Computed values

| Crystal | Space group | Case | Functional | Calculated largest Eg near the Fermi energy [eV] | Calculated ε(lowest unoccupied) − ε(highest occupied) [eV] |
|---|---|---|---|---|---|
| CuLiO | Cmme | neutral antisite Li on the Cu sublattice (LiCu), 24-atom cell | DFT (PBEsol) | 1.330 | 1.330 |